| compound | space group | experiment | functional | result |
|---|---|---|---|---|
| tin tungstate | P2₁/c | SnWO4 (β, P213): optical gap = 2.91 eV (powder, microcubes) | hybrid DFT (HSE06) | calculated band-gap energy 3.14 eV |
| Cs₃SeTe | P6̄ | - | r2SCAN+rVV10 | cell volume per atom 46.9 Å³ per atom |